Simulation summary

stannite AZTS, under biaxial strain of -1% in the (110) plane by PET-OMAD-S (machine-learned potential) => mean atomic volume 22 Å^3/atom
monoclinic sodium aluminum selenide NaAlSe2 (C2/c), +1.6% biaxial strain in (001), no Poisson relaxation by r²SCAN => strain energy 1.515 meV per atom, average in-plane normal stress (+ tensile, − compressive) 0.571 GPa
Mo3S5Te (P31m) by r2SCAN+rVV10 => mean atomic volume 20 Å^3/atom
Hf2SnPtSe8 (P2/m) by rVV10 => density of electronic states g(E) within roughly 0.4 eV on either side of the Fermi level 0.284 states/eV per atom, G_VRH 17.37 GPa, VRH Young's modulus 45.13 GPa, Poisson's ratio νH in the Hill approximation 0.299
Ir2MnAl (P4/mmm) by PBEsol+SOC => net magnetic moment μ 1.0 μB per atom
cubic antiperovskite Sr3SnO by GGA-PBEsol => mean atomic volume 26 Å^3/atom
tetragonal Cs2Sr2PAs (P4mm) by PBEsol+D3(BJ) => ΔEf -0.8 eV atom⁻¹
monoclinic Be2Pb2P3Sb (C2) by GGA-PBEsol => calculated VBM–CBM gap 0.0 eV